According to r2SCAN+rVV10, SiHCl3 adsorbed on bare GaAs(110) (coverage 0.74 per nm², intact) (remark: at best metastable, as a reacted form is lower in r2SCAN+rVV10) has a substrate deformation energy E_def,sub of 0.02 eV, a molecular deformation energy on adsorption of 0.01 eV, an interaction energy (E_int) of the distorted fragments, adsorbate and surface of -0.52 eV, a ΔEc,nl on adsorption (nonlocal dispersion term) of -0.30 eV, a change in zero-point energy upon adsorption of 0.01 eV and a top harmonic vibrational wavenumber of the adsorbate of 2322 cm⁻¹.

According to r2SCAN+rVV10, TaCl5 on GaN(0001) with 75% of top Ga sites capped by NH2 and 25% by NH3 (coverage 0.95 per nm², intact) (remark: the slab has an unscreened polarization field) has a substrate deformation energy E_def,sub of 0.61 eV, a molecular deformation energy on adsorption of 0.74 eV, an interaction energy (E_int) of the distorted fragments, adsorbate and surface of -2.05 eV, a ΔEc,nl on adsorption (nonlocal dispersion term) of -0.51 eV, a change in zero-point energy upon adsorption of 0.02 eV and a top harmonic vibrational wavenumber of the adsorbate of 414 cm⁻¹.

At the r2SCAN+rVV10 level, EtSH adsorbed on fluorinated bixbyite In2O3(111), with 10.1 F per nm² (coverage 0.56 per nm², intact) (remark: one of several forms of this termination) shows a substrate deformation energy E_def,sub of 0.33 eV, a molecular deformation energy on adsorption of 0.02 eV, an interaction energy (E_int) of the distorted fragments, adsorbate and surface of -1.69 eV and a ΔEc,nl on adsorption (nonlocal dispersion term) of -0.29 eV.

At the r2SCAN+rVV10 level, the SiH2I2/In0.5Ga0.5As(110) adsorption system with a bare substrate (coverage 0.69 per nm², intact) (remark: the alloy is an ordered stand-in; at best metastable, as a reacted form is lower in r2SCAN+rVV10) shows a substrate deformation energy E_def,sub of 0.05 eV, a molecular deformation energy on adsorption of 0.02 eV, an interaction energy (E_int) of the distorted fragments, adsorbate and surface of -0.92 eV, a ΔEc,nl on adsorption (nonlocal dispersion term) of -0.41 eV, a change in zero-point energy upon adsorption of 0.01 eV and a top harmonic vibrational wavenumber of the adsorbate of 2275 cm⁻¹.

At the r2SCAN+rVV10 level, Ta(NMe2)5 adsorbed on amorphous HfO2 with 6.7 F per nm² (coverage 0.84 per nm², intact) (remark: one small patch, and a learned potential made the glass; the surface is metastable, as it has a lower form; a bond of the surface opens) shows a substrate deformation energy E_def,sub of 1.72 eV, a molecular deformation energy on adsorption of 1.78 eV, an interaction energy (E_int) of the distorted fragments, adsorbate and surface of -5.32 eV and a ΔEc,nl on adsorption (nonlocal dispersion term) of -1.05 eV.

According to r2SCAN+rVV10, O3 adsorbed on β-Si3N4(10-10) with 4.5 NH2 and 4.5 NH per nm² (coverage 0.76 per nm², intact) (remark: the gap nearly closes, so it's sensitive to the cell and method; at best metastable, as a reacted form is lower in r2SCAN+rVV10) has a substrate deformation energy E_def,sub of 0.31 eV, a molecular deformation energy on adsorption of 0.17 eV, an interaction energy (E_int) of the distorted fragments, adsorbate and surface of -1.23 eV, a ΔEc,nl on adsorption (nonlocal dispersion term) of -0.17 eV, a change in zero-point energy upon adsorption of 0.00 eV and a top harmonic vibrational wavenumber of the adsorbate of 1032 cm⁻¹.